DFT results

Compound, System, Functional, Density of electronic states g(E) within roughly 0.4 eV on either side of the Fermi level [states/eV per atom]
delafossite AgYbO2, "neutral interstitial hydrogen, 28-atom cell", rMS-RPBEl, 0.146